DFT results

[DD-PBE0 on HSE06 geometries] zinc-blende SiGe (F-43m, no. 216), P(Ge)–V(Si), an ordered alloy, charge -1, spin 1, about C3v symmetry, nucleus: Ge with 4 Si at 2.40 to 2.42 Å, 4.12 Å from the atom with the most spin, mean of 6 alike (remark: the ground state is unsure; the isotropic part lacks core polarization): ⁷³Ge isotropic HF parameter a = -4.33 MHz, ⁷³Ge dipolar hyperfine constant T (A∥ = a_iso + 2T) = -0.90 MHz
[DD-PBE0 on HSE06 geometries] argutite (germanium(IV) oxide), V(Ge) defect, charge -3, spin 1/2, about C1 symmetry, nucleus: Ge with 6 O at 1.76 to 1.98 Å, 4.33 Å from the atom with the most spin (remark: the isotropic part lacks core polarization): ⁷³Ge isotropic HF parameter a = 1.19 MHz, ⁷³Ge dipolar hyperfine constant T (A∥ = a_iso + 2T) = 0.01 MHz
[r²SCAN on HSE06 geometries] diamond-cubic germanium, V(Ge) defect, at the measured lattice, charge -2, spin 1, about C3v symmetry, nucleus: Ge with 4 Ge at 2.45 to 2.46 Å, 4.27 Å from the atom with the most spin, mean of 3 alike (remark: the ground state is unsure; probably depends on the cell's size; sensitive to the k-mesh; the isotropic part lacks core polarization): ⁷³Ge isotropic HF parameter a = -2.93 MHz, ⁷³Ge dipolar hyperfine constant T (A∥ = a_iso + 2T) = -0.72 MHz